beryllium selenide in P63/mmc; the RPA on formation and cohesion (on r2SCAN's orbitals); E_coh (RPA) 3.26 eV per atom; RPA energy of formation ΔEf -0.48 eV per atom [expt.: BeSe (F-43m): cohesive energy 725 kJ/mol, or 3.76 eV per atom (heats of formation)]
MnTiGe in P-62m; PBEsol; rigidity modulus 104 GPa; elastic modulus (E) 265 GPa
CaF2 in P4/mmm; an optimally tuned hybrid; calculated band gap 10.77 eV [expt.: CaF2 (Fm-3m): band gap 11.92 eV]
ScMn2SrAsO3 in I4mm; r2SCAN; mass density 5.02 g cm⁻³; decomposition energy (negative if stable) 81 meV per atom; E_coh per atom 5.26 eV per atom
GaCuCs4Te4 in Pban; HSE06; calculated minimum vertical gap between the valence and conduction bands 2.38 eV
MnY4N5 in Cmcm; r2SCAN; volume 13.6 Å³/atom
PtSb2S4 in P21/m; HSE06+D3; E_form -0.32 eV per atom
Mg2GeO4 in Fd-3m, (211) surface; r2SCAN; surface energy per unit area 1.90 J/m²
PdAg3YO4 in C2/c; r2SCAN; magnetic moment 0.00 Bohr magnetons per atom
TiAlSe3 in Pnma; r2SCAN+rVV10; mass density 4.73 g cm⁻³; decomposition energy (negative if stable) 4 meV per atom; E_coh per atom 4.53 eV per atom; DOS(EF) 0.19 per eV per atom
Mo2YN3 in P-31m; r2SCAN; magnetic moment 0.00 Bohr magnetons per atom
delafossite CuInO2 in R-3m, (01-12) surface; r2SCAN+U+rVV10; surface energy per unit area 0.98 J/m²
SrB2O5H2 in P31m; r2SCAN+rVV10; calculated band gap 7.30 eV
CrPt2Te2 in R3m; r2SCAN; rigidity modulus 13 GPa; elastic modulus (E) 35 GPa
SrLaAlTiO6 in R3; r2SCAN; mass density 5.80 g cm⁻³; decomposition energy (negative if stable) 8 meV per atom; E_coh per atom 6.63 eV per atom
Ni3Sm5C in P21/m; r2SCAN (remark: 4f moments left out); magnetic moment 0.00 Bohr magnetons per atom